Calculated properties

Within r2SCAN, the sodium chromium hafnium telluride NaCrHfTe4 (Cm) (spins alternating (110) planes) is found to have a net spin moment of 0.0 Bohr magnetons per atom.

Within optB86b-vdW, the thorium chromium germanide ThCr2Ge2 (I4/mmm) is found to have a net spin moment of 0.0 Bohr magnetons per atom.

intermetallic MnPd2 (Fmmm) was studied in PBEsol, where its net spin moment equals 0.0 Bohr magnetons per atom.

Within HISS, Fe4PdPtB4 (P4/m) (spins ferromagnetic) is found to have a net spin moment of 1.2 Bohr magnetons per atom.

intermetallic SrMgCoGa2 (P4/mmm) (spins alternating (110) planes) was studied in PBEsol, where its net spin moment equals 0.0 Bohr magnetons per atom.

Within PBEsol, C15 TaCo2 is found to have a net spin moment of 0.2 Bohr magnetons per atom.

Y2Rh2Co (Immm) (at 15 GPa) was studied in MS1, where its net spin moment equals 0.4 Bohr magnetons per atom.

In2CoAu3Sn3 (P3m1) was studied in vdW-DF2 (remark: not the ground state), where its net spin moment equals 0.2 Bohr magnetons per atom.

Within HSE06, the magnesium vanadium fluoride MgVF6 (C2/m) (C2/m order with 100% unlike pairs) is found to have a net spin moment of 0.1 Bohr magnetons per atom.

Within HSE06, C1 Gd2 N2 O2 (P-3m1) (+1.6% biaxial strain in the (0001) plane, other dimensions held) is found to have a net spin moment of 2.0 Bohr magnetons per atom.

Within HSE06, intermetallic DyAgCu4 (F-43m) (remark: doubtful: the cells may be in different spin or electronic states, so their differences needn't come from the stated change) is found to have a net spin moment of 0.8 Bohr magnetons per atom. Experimentally, it has a saturation moment per atom of 1.47 μB (AuBe5 type, polycrystal, 4.2 K, extrapolated to infinite field, Faraday magnetization).

S1 Te7 V2 W2 (P3m1) (+2% biaxial strain in the (0001) plane, other dimensions held) was studied in TM (remark: doubtful), where its net spin moment equals 0.0 Bohr magnetons per atom.

Within PBEsol, GdSnO (P4/nmm) is found to have a net spin moment of 2.3 Bohr magnetons per atom.

Within HSE06, intermetallic NpGa2 (Fd-3m) is found to have a net spin moment of 1.4 Bohr magnetons per atom.

Within BEEF-vdW, MgHf2Ni9 (P4/mmm) (+2.4% biaxial strain in the (001) plane) is found to have a net spin moment of 0.1 Bohr magnetons per atom.

C12H24MnN6O2S4 (P2_1/c) (at 4 GPa) was studied in Hartree-Fock, where its net spin moment equals 0.1 Bohr magnetons per atom.

the titanium niobium oxide TiNbO4 (I-4m2) (+2.25% shear strain between [100] and [001]) was studied in SCAN, where its net spin moment equals 0.1 Bohr magnetons per atom.

Within PBEsol, intermetallic CoFe3Ni4 (P4/mmm) (+1.5% shear strain between [100] and [001]) is found to have a net spin moment of 1.5 Bohr magnetons per atom.

intermetallic Pd3FePt4 (P4/mmm) was studied in r2SCAN, where its net spin moment equals 0.7 Bohr magnetons per atom.

Within r2SCAN, intermetallic Ti3Co5 (Cmmm) is found to have a net spin moment of 0.2 Bohr magnetons per atom.

Br1 Fe1 O2 (C2/m) (on the lattice of FeO2I) was studied in HSE06, where its net spin moment equals 0.0 Bohr magnetons per atom.

intermetallic NbCo4Al3 (I4/mmm) (+2% biaxial strain in the (001) plane, other dimensions held) was studied in PBEsol, where its net spin moment equals 0.3 Bohr magnetons per atom.

the copper indium manganese selenide Cu2InMnSe4 (I-42m) was studied in LDA, where its net spin moment equals 0.5 Bohr magnetons per atom.

Within r2SCAN-L, the lithium scandium osmium oxide LiSc2OsO6 (P2_1/c) (+1.5% biaxial strain in the (001) plane) is found to have a net spin moment of 0.3 Bohr magnetons per atom.